Computed values

HfSnS₄ (space group Imma, No. 74); MACE-MPA-0 (machine-learned potential); E_f: -0.95 eV atom⁻¹
PdNi₃(110) slab (space group Pmmm, No. 47), 4.1 Å thick film; PBEsol; surface energy σ: 1.98 J/m^2